Simulation summary

dimolybdenum boride(103) surface [I4/m]; r²SCAN; surface energy: 3.25 J/m2